[TASK] H_i near the SiO2/Si0.5Ge0.5(001) interface, Si0.5Ge0.5 strained to Si, 1.8 Å into the amorphous SiO2 from interface 1, bonded to 1 Si at charge +1, bonded to 1 Si at charge -1 (remark: one site in one model; one charge is only metastable; the same calculation in HSE06 missed its lab check): thermodynamic charge-state transition energy (+1/0) from the valence band top of Si0.5Ge0.5 = -0.59 eV